Computed values

Within ωB97M-V//r²SCAN+rVV10, the reaction O-H* + SiH2I2 → O-SiHI2* + H2 on methylated amorphous SiO2 as a model for SiOCH, with 2.8 Si–CH3 nm⁻² and 1.4 OH nm⁻² (1.45 nm² surface unit cell) (remark: r2SCAN+rVV10 missed its lab check on barriers; one patch of a glass that a learned potential made; the slab may have a lower form) is found to have an activation barrier (from the adsorbed state) of 1.69 eV and a transition-state energy (relative to the separated reactants) of 1.03 eV.
The reaction O-H* + SiH2(NEt2)2 → O-SiH2(NEt2)* + HNEt2 (first ligand exchange) on Si(100)-(2×1) with each dimer carrying OH on one atom and H on the other, OH always on the same side of the row (surface cell area 1.18 nm²) was studied in ωB97M-V//r²SCAN+rVV10 (remark: r2SCAN+rVV10 missed its lab check on barriers; crowded by its periodic images), where its activation barrier (from the adsorbed state) equals 0.30 eV, its transition-state energy (relative to the separated reactants) equals -0.58 eV and its reverse barrier (from the adsorbed products) equals 0.87 eV.
Within rev-vdW-DF2//r²SCAN+rVV10, the reaction Ge2H6 → GeH2(GeH3)* + H* on bare Si0.5Ge0.5(100) in the p(2×2) buckled-dimer reconstruction (1.22 nm² surface unit cell) (remark: r2SCAN+rVV10 missed its lab check on barriers; a lower path may exist; one random arrangement of the alloy) is found to have an activation barrier (from the adsorbed state) of 0.27 eV and a transition-state energy (relative to the separated reactants) of -0.32 eV.